Computed values

Calculations on GaInO6Sc2 in Cm with GGA-PBEsol yield a volume of 11.8 Å³/atom. With GFN1-xTB (tight binding), we obtain for SSeW in P-6m2 (ε_biax = -1.6% in the (0001) plane) a lowest optical phonon at the zone centre (negative if imaginary) of 17.45 cm⁻¹.